Simulation summary

## the gas-phase dissociation SiClI⁺ → SiI + Cl⁺
ωB97M-V//ωB97X-D3(BJ) results
remark: not checked against measurements
fragmentation energy at 0 K: 8.26 eV